When Ba3SeTe2 (Immm, orthorhombic) is calculated with DFT (r2SCAN) (remark: doubtful), the electron band mass is 0.41 m_e. We ran DFT (r2SCAN) on BaSrMg4 (F-43m, cubic) and found that its average volume per atom is 33 Å^3/atom. We ran DFT (PBEsol) on SrCaOTe (P63mc, hexagonal) and found that its elastic stiffness constant C13 is 33.51 GPa, its elastic stiffness constant C33 is 76.62 GPa, its elastic stiffness constant C44 is 23.90 GPa, its polycrystalline Poisson's ratio ν (Hill average) is 0.315, its polycrystalline longitudinal sound velocity is 4.041 km s⁻¹ and its polycrystalline shear wave velocity is 2.102 km s⁻¹. When TiW2TaSi4 (Pmm2, orthorhombic) is calculated with DFT (PBEsol), the E_form is -0.3 eV per atom. When indium monoxide (I4/mmm, tetragonal) (at 8 GPa) is calculated with DFT (r2SCAN), the calculated smallest valence-to-conduction band gap at the same k-point is 1.588 eV. We ran DFT (r2SCAN) on Ga3AlN2As2 (Cmm2, orthorhombic) and found that its average volume per atom is 16 Å^3/atom. We ran vdW-DF2 on Mg4CdSSe4 (Imm2) and found that its E_form is -1.3 eV per atom. When In2NAs (P-4m2, tetragonal) (-2.4% biaxial strain in the (001) plane) is calculated with hybrid DFT (HSE06), the DOS near E_F (about ±0.2 eV) is 0.161 states/eV per atom and the mean magnitude of the group velocity on the Fermi surface is 3.093 10⁵ m/s.